Computed values

MgHg4Te5 [#119]; GGA-PBEsol; formation energy per atom -0.27 eV atom⁻¹
NbTa2Al6 [C222]; MACE-MPA-0 (machine-learned potential); formation energy per atom -0.19 eV atom⁻¹
InAlAsSb [#115]; r²SCAN; formation energy per atom -0.33 eV atom⁻¹
Pt3SSe5 [P3m1]; rev-vdW-DF2 (remark: doubtful: it includes the strain energy of another functional's geometry); formation energy per atom -0.37 eV atom⁻¹
Ge2PtS4Se2 [#164]; rev-vdW-DF2; formation energy per atom -0.30 eV atom⁻¹
RuTa2NbO8 [#65]; r²SCAN (remark: doubtful: it includes the strain energy of another functional's geometry); formation energy per atom -2.57 eV atom⁻¹
ZnPbO2 [#99]; rev-vdW-DF2; formation energy per atom -1.18 eV atom⁻¹
CdZn5O6 [#146]; GGA-PBEsol; formation energy per atom -1.40 eV atom⁻¹